DFT results

We ran spin Monte Carlo on La₂NiMnO₆ [Fm3̄m] and found that its net moment as a share of the spins' sum is 100 %.